When SrCaHf3O8 [Cm, monoclinic] is calculated with HSE06+BSE, the binding energy of the lowest direct exciton is 0.877 eV, the energy of the lowest bright exciton is 5.232 eV and the refractive index at 589 nm with excitons is 2.002.